DFT results

When ordered KAl0.5In0.5O2 in P2/m (fixed K2ScInO4 cell) is calculated with PBEsol, the wavenumber of the lowest-lying optical phonon at the Brillouin zone centre (negative if imaginary) is 42.03 cm-1, the one-third of the trace of the high-frequency dielectric tensor is 3.753 and the directionally averaged long-wavelength refractive index is 1.937.
We ran SOGGA on ordered Cd0.25Hg0.25Zn0.5S in P-42m and found that its wavenumber of the lowest-lying optical phonon at the Brillouin zone centre (negative if imaginary) is 40.07 cm-1.
When PtPdSi in F-43m is calculated with vdW-DF3-opt2, the wavenumber of the lowest-lying optical phonon at the Brillouin zone centre (negative if imaginary) is 176.1 cm-1.
When VN2S6 in R3 (+2.25% biaxial strain in (0001), no Poisson relaxation) is calculated with r2SCAN+D3(BJ), the wavenumber of the lowest-lying optical phonon at the Brillouin zone centre (negative if imaginary) is 122.9 cm-1.
We ran PBEsol on MgGeP2 in I-42d (-2% biaxial strain in the (100) plane) and found that its wavenumber of the lowest-lying optical phonon at the Brillouin zone centre (negative if imaginary) is 93.53 cm-1.
We ran r2SCAN+D4 on 3R-silver aluminium oxide ((10-10) in-plane biaxial strain of +2.4%) and found that its wavenumber of the lowest-lying optical phonon at the Brillouin zone centre (negative if imaginary) is 97.41 cm-1, its one-third of the trace of the high-frequency dielectric tensor is 5.393 and its directionally averaged long-wavelength refractive index is 2.322.
We ran WC on Ag2LaZn in R-3m (fixed MgLaAg2 cell) and found that its wavenumber of the lowest-lying optical phonon at the Brillouin zone centre (negative if imaginary) is 61.45 cm-1.
We ran LDA on TiTe3 (titanium tritelluride) in P2_1/m and found that its wavenumber of the lowest-lying optical phonon at the Brillouin zone centre (negative if imaginary) is 33.95 cm-1.
We ran rev-vdW-DF2 on h-Al2Ti ((100) in-plane biaxial strain of -3%) and found that its wavenumber of the lowest-lying optical phonon at the Brillouin zone centre (negative if imaginary) is 207.7 cm-1.
When Li2HfCl6 (lithium hexachlorohafnate) in P-31m (fixed Li2HfBr6 cell) is calculated with r2SCAN+D3(BJ), the wavenumber of the lowest-lying optical phonon at the Brillouin zone centre (negative if imaginary) is 74.50 cm-1.
We ran HSE06 on ZrSc2ZnN4 in I-4 and found that its wavenumber of the lowest-lying optical phonon at the Brillouin zone centre (negative if imaginary) is 166.8 cm-1.
We ran PBEsol on La2GeMoO8 in I-4 ((001) in-plane biaxial strain of +1.6%) and found that its wavenumber of the lowest-lying optical phonon at the Brillouin zone centre (negative if imaginary) is 80.06 cm-1, its one-third of the trace of the high-frequency dielectric tensor is 4.738, its directionally averaged long-wavelength refractive index is 2.177 and its double refraction (ne − no) is -0.058.
When ordered Ta1.5Nb0.5W in Cmm2 is calculated with MACE-MPA-0 (machine-learned potential), the wavenumber of the lowest-lying optical phonon at the Brillouin zone centre (negative if imaginary) is 43.54 cm-1.
When AlNiSb in F-43m is calculated with HSE06, the wavenumber of the lowest-lying optical phonon at the Brillouin zone centre (negative if imaginary) is 207.4 cm-1.
When AlIn5Sb6 in Pmm2 is calculated with PET-OMAD-S (machine-learned potential), the wavenumber of the lowest-lying optical phonon at the Brillouin zone centre (negative if imaginary) is 32.15 cm-1, the average lattice thermal conductivity at room temperature is 7.365 W m-1 K-1 and the direction-averaged lattice contribution to the thermal conductivity at room temperature with every element isotopically pure is 7.397 W m-1 K-1.
We ran r2SCAN on ordered Mg0.25Cd0.75Se0.25Te0.75 in Pmm2 and found that its wavenumber of the lowest-lying optical phonon at the Brillouin zone centre (negative if imaginary) is 32.55 cm-1, its one-third of the trace of the high-frequency dielectric tensor is 6.601 and its directionally averaged long-wavelength refractive index is 2.569.
When W2Ti2CN3 in Pmm2 is calculated with PET-OMAD-S (machine-learned potential), the wavenumber of the lowest-lying optical phonon at the Brillouin zone centre (negative if imaginary) is 106.7 cm-1.
When YMg2Si2 in P4/mmm (+1.6% biaxial strain in (001), no Poisson relaxation) is calculated with HSE06, the wavenumber of the lowest-lying optical phonon at the Brillouin zone centre (negative if imaginary) is 135.0 cm-1.
When InP (indium monophosphide) (+3.6% [110]/[001] shear strain) is calculated with r2SCAN, the wavenumber of the lowest-lying optical phonon at the Brillouin zone centre (negative if imaginary) is 292.0 cm-1.
We ran PBEsol on Ge6SiC in P3m1 (+1.5% biaxial strain in (0001), no Poisson relaxation) and found that its wavenumber of the lowest-lying optical phonon at the Brillouin zone centre (negative if imaginary) is 51.56 cm-1.
When wurtzite-stannite CdCu2SiSe4 (+4.5% [100]/[001] shear strain) is calculated with PET-OMat-S (machine-learned potential), the wavenumber of the lowest-lying optical phonon at the Brillouin zone centre (negative if imaginary) is 29.49 cm-1.
When Ta7Ni in P4/mmm (fixed TiTa7 cell) is calculated with r2SCAN, the wavenumber of the lowest-lying optical phonon at the Brillouin zone centre (negative if imaginary) is 89.64 cm-1.
When ordered Sr0.5Ca0.5N2 in C2 is calculated with r2SCAN, the wavenumber of the lowest-lying optical phonon at the Brillouin zone centre (negative if imaginary) is 142.5 cm-1.
We ran PBEsol on ordered Mg0.4Hg0.2Zn0.4Te in R3m and found that its wavenumber of the lowest-lying optical phonon at the Brillouin zone centre (negative if imaginary) is 16.63 cm-1.